First-principles data

| Formula | Symmetry | Theory | Result |
|---|---|---|---|
| Li₄AmSb₂ | R-3m | DFT-r2SCAN | ⟨V_Bader⟩(Li) 4.1 Å^3; ⟨V_Bader⟩(Am) 26.4 Å^3; ⟨V_Bader⟩(Sb) 56.5 Å^3 |
| Mg₁₅Ga | P-6m2 | DFT-r2SCAN | ⟨V_Bader⟩(Mg) 14.6 Å^3; ⟨V_Bader⟩(Ga) 44.9 Å^3 |
| La₂InBi | Cmcm | r²SCAN+rVV10 | ⟨V_Bader⟩(La) 26.6 Å^3; ⟨V_Bader⟩(In) 38.8 Å^3; ⟨V_Bader⟩(Bi) 48.1 Å^3 |
| Bi₂CuSnS₅ | Cmc2₁ | DFT-r2SCAN | ⟨V_Bader⟩(Bi) 23.5 Å^3; ⟨V_Bader⟩(Cu) 13.6 Å^3; ⟨V_Bader⟩(Sn) 18.5 Å^3; ⟨V_Bader⟩(S) 25.7 Å^3 |
| ordered CaRh₂Sb₀.₅As₁.₅ | P-4m2 | DFT-r2SCAN | ⟨V_Bader⟩(Ca) 13.6 Å^3; ⟨V_Bader⟩(Rh) 20.1 Å^3; ⟨V_Bader⟩(Sb) 20.7 Å^3; ⟨V_Bader⟩(As) 19.4 Å^3 |
| CsPtSn2 | Cmcm | DFT-r2SCAN | ⟨V_Bader⟩(Cs) 37.6 Å^3; ⟨V_Bader⟩(Pt) 28.3 Å^3; ⟨V_Bader⟩(Sn) 29.9 Å^3 |
| Zr₇Rh₂Pt₂ | Imm2 | DFT-r2SCAN | ⟨V_Bader⟩(Zr) 16.5 Å^3; ⟨V_Bader⟩(Rh) 27.1 Å^3; ⟨V_Bader⟩(Pt) 28.4 Å^3 |
| K2Pa2Se5 | Cmce | r²SCAN+rVV10 | ⟨V_Bader⟩(K) 21.4 Å^3; ⟨V_Bader⟩(Pa) 20.3 Å^3; ⟨V_Bader⟩(Se) 33.0 Å^3 |